formula & symmetry & system & method & remark & result \\
\hline
α-aluminum oxide & - & Mg$_{\mathrm{Al}}$–Y$_{\mathrm{Al}}$, global-minimum configuration found for each charge state & HSEsol & not checked against measurements & min eig(P$_{ij}$), elastic dipole tensor, q = -1, E$_F$ − E$_{VBM}$ = 0 (positive for expansion) 17.5 eV; intermediate principal value of the elastic dipole tensor (positive = expansive) for charge state -1, Fermi level at the VBM 33.9 eV; P$_{max}$(q = -1, E$_F$ = E$_{VBM}$), largest eigenvalue of the elastic dipole tensor (positive = expansion) 36.9 eV \\
monoclinic hafnia & No. 14 & point defect Cu$_{\mathrm{i}}$, charge state +1 & r2SCAN meta-GGA & - & shortest Cu–O interatomic distance 1.90 Å; radial force constant of the shortest Cu–O pair 10.3 eV/Å²; separation of copper from its 2nd nearest neighbouring oxygen atom 1.96 Å; k$_{stretch}$(Cu–O) for the 2nd closest O atom to Cu 6.4 eV/Å²; Cu–O distance (3rd nearest O atom) 1.97 Å; spring constant for stretching between copper and the 3rd closest oxygen atom 7.0 eV/Å² \\
α-cristobalite SiO2(101) with 4.9 single silanols per nm² & - & reaction O-V(NMe2)3* + H2O → O-V(NMe2)2(OH)* + HNMe2 (co-reactant's ligand exchange; following O-H* + V(NMe2)4 → O-V(NMe2)3* + HNMe2; the grafted V is bonded to one O of the surface), 1.63 nm² cell & HSE06-D3(BJ)//r²SCAN+rVV10 & r2SCAN+rVV10 missed its lab check on barriers; the reference surface isn't in its lowest form; the reference surface relaxed to a lower form & forward reaction barrier from the adsorbed state 0.37 eV; E$_{TS}$ relative to separated reactants -0.16 eV; ΔE‡_rev (adsorbed products) 0.58 eV; effective energy barrier including the desorption step (largest climb from any state to any later state) 0.61 eV \\
amorphous Ga-Zn oxide (Ga:Zn = 1:5) & - & O atom (neighbours Zn at 1.97 Å (which has 3 O), Zn at 1.98 Å (4 O), Zn at 1.98 Å (3 O), Zn at 1.98 Å (4 O); 2.65 Å from the defect) at an O vacancy (charge 0; the missing O was bonded to 4 Zn; nearest metals Zn at 1.5 Å, Zn at 1.8 Å, Zn at 1.9 Å, Zn at 2.5 Å and Zn at 3.3 Å), 1 eV broadening, energy scale calibrated to ZnO's measured peak & r²SCAN with half a core hole & such values missed their lab check; a learned potential made the glass & photon energy at which the O K-edge absorption cross section first reaches 0.25 Mb 531.50 eV; O K-edge XAS centroid (528–548 eV) 539.10 eV; O K-edge XAS peak position (1st of 4 peaks) 533.5 eV; O K-edge photoabsorption peak location (no. 2 of 4) 538.1 eV; O K-edge absorption peak energy (3rd of 4 peaks) 543.3 eV; O K-edge XAS peak position (4th of 4 peaks) 546.7 eV \\
gas-phase ion-pair formation e⁻ + ZrCl2(NMe2) → ZrCl2⁻ + NMe2⁺ (rearranged) + e⁻ & - & - & r²SCAN-D4//ωB97X-D3(BJ) & not checked against measurements & 0 K thermochemical threshold energy 8.63 eV \\
the gas-phase dissociation Pt(NH2)(acac) → Pt(acac) + NH2 & - & acac: acetylacetonato & PBE0-D3(BJ)//ωB97X-D3(BJ) & not checked against measurements & D_0 3.60 eV \\
WN (tungsten mononitride) & No. 221 & S bound to the W vacancy & PBEsol on rescaled r²SCAN geometries & not checked against measurements; the lowest interstitial has a host atom off its site, which may take a high barrier to reach; in the undisturbed crystal it would dissolve less, bind to vacancies more strongly and perhaps move faster & base-10 logarithm of the number of vacancies per host atom needed to bind half of the sulfur atoms at 100 °C -50.3; base-10 logarithm of the number of vacancies per host atom needed to bind half of the sulfur atoms at 400 °C -28.1; base-10 logarithm of the number of vacancies per host atom needed to bind half of the sulfur atoms at 800 °C -17.9 \\
amorphous 2:3:1 indium-gallium-zinc oxide & - & O atom (of a hydroxyl; neighbours In at 2.20 Å (which has 6 O), In at 2.24 Å (5 O), In at 2.26 Å (5 O); H at 0.980 Å; 0.98 Å from the defect) at interstitial H (charge +1; as a hydroxyl; nearest metals Zn at 2.5 Å, Ga at 2.6 Å, In at 2.6 Å, In at 2.7 Å and In at 2.7 Å), broadening of 1 eV, energy axis shifted so the ZnO peak matches experiment & LAK with a full core hole on r²SCAN geometries & such values missed their lab check; a learned potential made the glass & photon energy at which the O K-edge absorption cross section first reaches 0.25 Mb 533.63 eV; O K-edge XAS centroid (528–548 eV) 539.27 eV; O K-edge XAS peak position (1st of 2 peaks) 535.4 eV; O K-edge photoabsorption peak location (no. 2 of 2) 539.1 eV \\
diamond cubic Si & Fd-3m & O on Si's site, net spin 1 μB at charge +1 and 0 μB at charge 0 & DD-r²SCAN & it has rearranged away from the named sites; a lower electronic state was found; such barriers missed their lab check, and real ones can be far lower & hole capture barrier E$_b$ (classical, CCD, initial charge state q = 0) 0.08 eV \\
gas-phase dissociative electron attachment e⁻ + MgCp(iPr) → MgCp⁻ + iPr & - & - & r²SCAN-D4//ωB97X-D3(BJ) & not checked against measurements & 0 K thermochemical threshold energy 1.14 eV \\
gaseous Pt(CH3O)F5 & - & - & PW6B95-D3(BJ)//ωB97X-D3(BJ) & the singlet is spin-contaminated, so the true gap may be twice this; a species has a lower, rearranged form; strong spin-orbit coupling is left out & ΔE(triplet → singlet) 4.2 kJ mol⁻¹ \\
clean Ge(100)-p(2×2) with buckled dimers & - & Cl atom (bonded to Ta; Cl-Ta 2.33 Å; one of 3 alike) of intact adsorbed TaCl5, at a coverage of 0.78/nm² & r²SCAN on r²SCAN+rVV10 geometries & - & Bader effective charge of chlorine in the ground state -0.55 e; range of initial-state Cl 2p3/2 core-level shifts among like atoms (max − min) 0.07 eV \\
gaseous Bi(NMe2)2 & - & name: bis(dimethylamido)bismuth & binary-encounter-Bethe (BEB) theory on Hartree-Fock orbitals with an ωB97M-V threshold & this method missed its lab check & maximum total electron ionization cross section σ$_{max}$ 20.4 Å² \\
polar orthorhombic (Pca21) HfO2 with Ba on 3.12% of the cation sites and W on 3.12% of the cation sites & - & stress-free, one quasi-random Hf30BaWO64 cell, lowest unconstrained path found for polarization reversal in 32 formula units & r²SCAN+rVV10 & not checked against measurements & energy barrier to polarisation reversal, ΔE$_b$ 45.3 meV per formula unit \\
reaction Rh(cyclo[CH2CH2CHCHCH2CHCHCH])(EtCp)* → Rh(EtCp)* + cyclo[CH2CH2CHCHCH2CHCHCH]* on Rh(111) & - & - & harmonic transition-state theory on rev-vdW-DF2 & this method missed its lab check on barriers; an adsorbate's ring lies on the surface, and has nearly left its metal; DFT didn't follow the whole path & lg(k$_{fwd}$/s⁻¹) at 200 °C 2.0; lg(k$_{fwd}$/s⁻¹) at 300 °C 3.9; lg(k$_{fwd}$/s⁻¹) at 400 °C 5.2 \\
aluminum on the silicon site near the interface of SiO$_2$ on polar-face Al$_{0.25}$Ga$_{0.75}$N & - & a-SiO$_2$, 2.4 Å from interface 1 on metal-polar Al$_{0.25}$Ga$_{0.75}$N(0001), site with 4 O neighbours & HSE06 hybrid DFT & one site in one model & spin-only total magnetic moment of the supercell, charge state -1 0.00 Bohr magnetons; shortest bond distance from the Al atom, to a neighbouring O, charge state -1 1.715 Å; Q(Al) from IAO analysis, charge state -1 1.38 e \\